Q: What does Boltzmann equation in PET-MAD, on a structure that the potential relaxed and DFT didn't give for monoclinic Cs3GaS3 (space group C2/m) (temperature: 300)?
A: The share of the lattice thermal conductivity that is tunnelling between modes at 300 K by the Boltzmann equation in a learned potential is 22.78 %, the share of the heat-carrying phonons' scattering that is by four-phonon collisions at 300 K by the Boltzmann equation in a learned potential is 9.9 %, the free path beyond which half of the heat is carried at 300 K by the Boltzmann equation in a learned potential is 14.6 nm, the lattice thermal conductivity along a at 300 K by the Boltzmann equation in a learned potential is 0.62 W/(m K), the lattice thermal conductivity along b at 300 K by the Boltzmann equation in a learned potential is 0.42 W/(m K) and the lattice thermal conductivity along c at 300 K by the Boltzmann equation in a learned potential is 0.56 W/(m K).

Task: estimate the r2SCAN result for tetragonal ordered PbZr0.5Ti0.5O3(110) (space group I4mm).
Answer: surface energy 0.90 J/m²